With hybrid DFT (HSE06), we obtain for TlCuHg₂F₈ (No. 2) a calculated VBM–CBM gap of 0.69 eV.